HoCCl6 (space group P-31m) was studied in r2SCAN+rVV10 (remark: 4f moments left out), where its net magnetic moment μ equals 0.00 μB per atom.